r2SCAN gives ordered ZnGa1.5Al0.5O4 (R-3m) a magnetic moment of 0.00 μB per atom.
r2SCAN gives ThSiS4 (I-42d) a magnetic moment of 0.00 μB per atom.
r2SCAN gives Ca6FeCrN6 (Amm2) a magnetic moment of 0.00 μB per atom.
r2SCANh predicts that wurtzite beryllium telluride has a magnetic moment of 0.00 μB per atom.
r2SCAN+U predicts that MnFeCrO4 (Imma) has a magnetic moment of 0.43 μB per atom. When MnFeCrO4 (spinel, Fd-3m) is measured, the saturation moment per atom is 0.03 μB.
r2SCAN gives Ni9Au2O13 (Pm) (remark: the magnetic order is undecided) a magnetic moment of 0.03 μB per atom.
r2SCAN gives IrPt5Ge3 (I-4m2) a magnetic moment of 0.00 μB per atom.
r2SCAN+U predicts that Mg3Ge3V2O12 (C2/c) (remark: the magnetic order is undecided) has a magnetic moment of 0.00 μB per atom.